First-principles data

Task: estimate the GW (G₀W₀@r2SCAN) result for trigonal yttrium(III) selenide in #164.
Answer: calculated direct band gap 2.592 eV

Task: estimate the MACE-MPA-0 (machine-learned potential) result for Rb2NaTcO4 in I-4.
Answer: formation energy from the elements -1.7 eV atom⁻¹

Task: estimate the DFT (PBEsol) result for Co3Si in P63/mmc (+3% biaxial strain in the (10-10) plane).
Answer: density of states within about 0.2 eV of the Fermi energy 1.257 states/eV per atom, elastic strain energy 28.01 meV/atom and average in-plane normal stress (+ tensile, − compressive) 13.94 GPa

Task: estimate the MACE-MPA-0 (machine-learned potential) result for monoclinic Rb<sub>2</sub>LiAgThO<sub>4</sub> in #8.
Answer: compression modulus 33 GPa

Q: What does DFT (PBEsol) give for AlNbO4 in F-43m?
A: The compression modulus is 96 GPa.

Task: estimate the DFT (PBEsol) result for ScTiMn4 in F-43m (remark: without LO-TO splitting).
Answer: highest Γ-point phonon frequency 370 cm⁻¹

Q: What does PET-MAD-S 1.6 (machine-learned potential) give for PbGe3 in R3m?
A: The elastic constant C<sub>44</sub> is 23.32 GPa, the Poisson's ratio (Hill) is 0.288, the speed of sound (longitudinal, polycrystalline) is 3.653 km/s, the speed of sound (shear waves, polycrystal) is 1.995 km/s and the elastic Debye temperature θ<sub>D</sub> is 219.0 K.

Task: estimate the r2SCAN meta-GGA result for orthorhombic Cs<sub>2</sub>MgI<sub>3</sub>Cl in #71.
Answer: ρ<sub>calc</sub> 3.995 g/cm³, mean nearest-neighbour (NN) spacing 3.082 Å, unit-cell edge length a 5.116 Å, length of lattice vector b 5.941 Å, unit cell dimension c 19.32 Å and average distance from the Mg site to its 2 nearest neighbors 2.558 Å